Calculated properties

Formula	System	Theory	Remark	Shortest bond from adsorbate N to surface Al [Å]	Shortest hydrogen bond (N-H···O, from the adsorbate's H to the acceptor) [Å]	Largest change in N-H bond length on adsorption [Å]
NH3 adsorbed on hydroxylated α-Al2O3(0001), with 5.1 terminal OH and 5.1 bridging OH per nm²	coverage 0.73 per nm², intact	r2SCAN+rVV10	at best metastable, as a reacted form is lower in r2SCAN+rVV10; a bond of the surface opens	2.07	2.22	0.017